Computed values

compound & system & method & remark & result \\
\hline
silanol-terminated SiO$_{2}$ (α-cristobalite, (101) face) with 4.9 single ≡Si–OH sites per nm² & C atom (in C6H19HfInN3O2; bonded to 3 H and N; 4.9 Å above the adsorbate-free surface's top heavy atom; one of 5 alike) of the adsorbed product of the step In-O-H* + Hf(NMe2)4 → In-O-Hf(NMe2)3* + HNMe2 (earlier: InMe3 binds at O-H and loses Me as CH4, then H2O replaces the grafted group's Me with OH, releasing CH4 (twice)), adsorbate coverage of 0.61 per nm² & HSE06 ΔSCF on r2SCAN+rVV10 geometries & its lab check passed, but had no case like this; the product may have lower forms & core-level C 1s binding energy (from the vacuum level of the adsorbate-free surface, calibrated to one measured line) 291.86 eV \\
Ru(0001)-(1×1)-H with H in all fcc hollows & C atom (in C6H12; bonded to 3 H and C; one of 2 alike) of reacted 3-hexyne (turned into C6H11 (with H from the slab, on H and Ru)), adsorbate coverage of 0.99 per nm² & PBEsol ΔSCF on r2SCAN+rVV10 geometries & its lab check passed, but had no case like this; other products may be lower & core-level C 1s binding energy (from the Fermi level, calibrated to one measured line) 284.28 eV \\
Mo(110), with half a layer of O in threefold hollows (2×1) & C atom (in C2H5; bonded to 2 H and C, and to 2 Mo of the surface) of reacted GaEt3 (split into C4H10Ga (on O) and C2H5 (on Mo)), coverage 0.89 per nm² & r2SCAN ΔSCF on r2SCAN+rVV10 geometries & its lab check passed, but had no case like this; other products may be lower & core-level C 1s binding energy (from the Fermi level, calibrated to one measured line) 283.57 eV \\
fluorine-passivated Si(100)-2×1 surface with a single F on every dimer atom & C atom (in CH3; bonded to 3 H, and to Si of the surface) of reacted GaMe3 (split into C2H6Ga (on Si) and CH3 (on Si)), adsorbate coverage of 0.85 per nm² & r2SCAN ΔSCF on r2SCAN+rVV10 geometries & its lab check passed, but had no case like this; other products may be lower & core-level C 1s binding energy (from the vacuum level of the adsorbate-free surface, calibrated to one measured line) 289.64 eV \\